DFT results

An O atom (bonded to 2 In and 1 Zn; to 2 In, 1 Ga and 1 Zn without the defect; 2.95 Å from the defect) at an O vacancy holding one H (charge -1; as H on metal; the missing O was bonded to 2 In, 1 Ga and 1 Zn; nearest metals In at 1.3 Å, In at 2.1 Å, Ga at 2.3 Å, Zn at 2.7 Å and Ga at 3.4 Å) in a-InGaZnO₄ (cooling rate 3 K/ps) was studied in r2SCAN (remark: not checked against measurements; a learned potential made the glass; metals trap two of the electrons, and in HSE06 such forms are almost never as stable as charge +1; without the cell's charged background, about 0.2 eV higher per unit of positive charge; with the core hole its sign may differ), where its initial-state oxygen 1s core-electron binding energy minus its mean value in the film without defects equals -0.90 eV and its ΔEB(O 1s, initial state) with respect to the same site in the defect-free cell equals -0.39 eV.